r2SCAN+rVV10 run on potassium sodium hexafluorosilicate (P312) finished: density ρ = 2.57 g/cm³, crystal binding energy relative to isolated atoms = 4.74 eV per atom